PBE predicts that a slab cut parallel to the (111) plane of ScIn3 (about 13 Å thick, with Mg for the outermost In) has a workfunction of 3.8 eV.
PBE gives tetragonal Li2MgBi [P4/mmm, no. 123] a second-order elastic constant C33 of 55.47 GPa, a second-order elastic constant C44 of 21.41 GPa, a νH of 0.180, a polycrystalline longitudinal sound velocity of 3.665 km s⁻¹, an aggregate shear-wave velocity VS of 2.289 km s⁻¹ and an elastic Debye temperature θD of 270.9 K.
PBEsol gives rhombohedral ordered Ge0.25Si0.75 [R3m, no. 160] an atomic volume of 21 Å³/atom.
Stillinger-Weber (force field) gives monoclinic CdZn5S4TeSe [Cm, no. 8] a Hill shear modulus of 34.36 GPa, a Hill-averaged Young's modulus of 90.17 GPa, a maximum zone-centre vibrational frequency of the computational cell of 447.3 1/cm and a ΔE_mix vs. Cm CdZn5S4Te2 and Cm CdZn5S4Se2 of -4.223 meV per atom.
r2SCAN gives the (10-10) surface of CsCdBr3 [P63/mmc] (13.2 Å film) an electron affinity χ of 2.4 eV.
r²SCAN+D3(BJ) gives hexagonal ordered In0.5Ga0.5Te [P-6m2, no. 187] an atomic volume of 33 Å³/atom.
MACE-MPA-0+D3(BJ) (machine-learned potential) gives monoclinic ordered Hf0.8Zr0.2Se2 [C2/m, no. 12] a bulk modulus B of 31 GPa.
PBEsol predicts that the (0 0 1) face of monoclinic ordered Hf0.5Zr0.5O2 [P21, no. 4] (10.4 Å film) has an electron affinity χ of 1.5 eV.
PET-OMat-S+D3(BJ) (machine-learned potential) predicts that Ga2TeSe [P3m1] has a Hill shear modulus of 17.36 GPa, a Hill-averaged Young's modulus of 43.33 GPa, a second-order elastic constant C11 of 78.03 GPa, a second-order elastic constant C12 of 22.62 GPa, a second-order elastic constant C13 of 11.48 GPa and a second-order elastic constant C33 of 34.70 GPa.
PBEsol predicts that the (11-20) face of trigonal AlBN2 [P3m1, no. 156] (5.7 Å film) has a surface energy γ of 0.9 J m-2.
LDA predicts that the (0 0 1) face of orthorhombic TiAl2 [Cmcm, no. 63] (9.4 Å film) (remark: doubtful: it includes the strain energy of another functional's geometry) has a surface energy γ of 1.9 J m-2.
PBEsol gives the (1 0 0) face of rutile vanadium dioxide [P42/mnm, no. 136] (11.3 Å film) a surface energy γ of 0.7 J m-2.
PBEsol gives a sheet of MoAsBr an a-axis lattice constant of 3.242 Å and a separation of the outermost nuclei along the surface normal of 3.518 Å.
rev-vdW-DF2 predicts that an atomically thin sheet of rhombohedral germanium selenide (1 layer) has an average distance from each atom to its closest neighbor of 2.557 Å, a separation of the outermost nuclei along the surface normal of 1.454 Å and an a-axis lattice constant of 3.642 Å.
PBE gives a neutral hydrogen interstitial in trigonal Al3N2P [P3m1, no. 156] (24-atom cell) (remark: doubtful) a density of states N(E) averaged over approximately EF ± 0.4 eV of 0.069 states/eV per atom.
PBEsol predicts that the (11-20) surface of MgHgZn2S4 [P3m1] (9.8 Å film) has an ionisation energy of 5.9 eV.